Computed values

HSE06-D3(BJ)//r²SCAN+rVV10 gives the etch step (*O)3SiF + HF(g) → (*O)2SiF2 + *OH (HF breaking the Si-O back bond) on fluorine-covered α-cristobalite SiO2(101) at 4.9 F atoms/nm² (1.63 nm² surface cell) (remark: not checked against measurements) a pre-reaction adsorption energy (negative = favorable) of -0.16 eV, a ΔE_rxn from isolated reactants to product of 0.19 eV and a reaction energy from separated reactants to product at the most favorable site found of -0.25 eV.
HSE06-D3(BJ)//r²SCAN+rVV10 gives the reaction GeH3SiH3(g) → GeH2SiH3* + H* (dissociative adsorption) at the two atoms of one dimer (bare Si and bare Si) on adsorbate-free Si(001)-(2 × 1) (2.36 nm² supercell) (remark: not checked against measurements) an adsorption energy prior to reaction (negative values indicate binding) of -0.91 eV and a reaction energy ΔEr with respect to the isolated reactants of -2.83 eV.